DFT results

According to GGA-PBEsol, Sc3GaN4 (space group Pmmm) has a Θ$_{D}$ (elastic) of 793.4 K.

According to LDA, hexagonal GaP has a Θ$_{D}$ (elastic) of 431.2 K. In experiments on GaP (zincblende, F-43m), the Debye temperature is 460 K (300 K).

At the GGA-PBE level, hexagonal CdTe shows a Θ$_{D}$ (elastic) of 159.4 K. In experiments on CdTe (F-43m), the Debye temperature is 162.7 K (single crystal, from elastic constants).

At the GGA-PBEsol level, Nb$_{2}$O$_{5}$ (space group Pbam) shows a Θ$_{D}$ (elastic) of 292.4 K.

At the GGA-PBEsol level, ZrSiC$_{2}$ (space group P4/mmm) shows a Θ$_{D}$ (elastic) of 738.9 K.

According to GGA-PBEsol, LaSc2S4I (space group P4/mmm) has a Θ$_{D}$ (elastic) of 224.9 K.

At the PW91 level, Zn3SSeTe (space group P3m1) shows a Θ$_{D}$ (elastic) of 248.3 K.

At the GGA-PBEsol level, In$_{2}$GaAsSb$_{2}$ (space group Imm2) shows a Θ$_{D}$ (elastic) of 221.4 K.

According to GGA-PBEsol, α-Fe has a Θ$_{D}$ (elastic) of 520.8 K. In experiments on Fe (Im-3m), the Debye temperature is 464 K (α).

According to r²SCAN, omeiite (OsAs$_{2}$) has a Θ$_{D}$ (elastic) of 445.1 K.

At the Stillinger-Weber (force field) level, Cd2SeTe (space group R3m) shows a Θ$_{D}$ (elastic) of 216.3 K.

According to GGA-PBE, WSiC$_{2}$ (space group P3m1) has a Θ$_{D}$ (elastic) of 543.3 K.

At the GGA-PBEsol level, ordered K$_{0.5}$Na$_{0.5}$AlTe$_{2}$ (space group I422) shows a Θ$_{D}$ (elastic) of 187.0 K.

According to SevenNet-l3i5+D3(BJ) (machine-learned potential), ordered Al$_{0.2}$Ga$_{0.8}$P$_{0.2}$As$_{0.8}$ (space group Cm) has a Θ$_{D}$ (elastic) of 300.0 K.

According to GGA-PBEsol, Ga$_{3}$P$_{2}$As (space group P3m1) has a Θ$_{D}$ (elastic) of 395.2 K.

At the MEAM (force field) level, hcp Ni (space group P63/mmc) shows a Θ$_{D}$ (elastic) of 487.4 K. In experiments on Ni (Fm-3m), the Debye temperature is 390 K (295 K).